We ran r2SCAN on Ni2Ir in Cm and found that its mean Ni Bader volume is 10.4 Å^3 and its mean Ir Bader volume is 15.4 Å^3.